Simulation summary

When PdAgS4 in P2/c is calculated with DFT-r2SCAN, the λ at the reflectance dip is 440 nm and the reflectivity at the dip wavelength is 26 %.

When La3AgSiSe7 in P63 is calculated with DFT-r2SCAN, the elastic tensor component C11 is 93.6 GPa, the elastic tensor component C12 is 32.4 GPa, the elastic tensor component C13 is 39.5 GPa, the elastic tensor component C33 is 97.4 GPa and the elastic tensor component C44 is 28.1 GPa.